First-principles data

At the DFT-r2SCAN level, nickel at the Σ5 (210)[001] symmetric tilt grain boundary in fcc aluminum (solute on the Al site 2.0 Å away from the interface plane, boundary area of 0.89 nm² per solute atom) (remark: this method missed its lab check; may depend on the cell's size) shows an impurity segregation energy with respect to the substitutional position in bulk Al (negative = attractive) of -0.08 eV.